Within r²SCAN+U+rVV10, Cs₂PbCrCl₆ (space group P4/mnc, No. 128) is found to have a volume of 30.1 Å³ per atom. TlAl₂ClF₆ (space group P4bm, No. 100) was studied in r2SCAN, where its volume equals 14.3 Å³ per atom. Within PBE, BaP₂N₄ (space group Ima2, No. 46) is found to have a volume of 13.6 Å³ per atom. Within PBEsol, Pa3Sn4 (space group I-43d) is found to have a volume of 26.5 Å³ per atom.